* CrWCu8 (P2/m): PBEsol (remark: doubtful: the cell and its end members may not have kept one structure) ΔE_mix vs. R-3m WCu₄ and R-3m CrCu₄ -11.78 meV atom⁻¹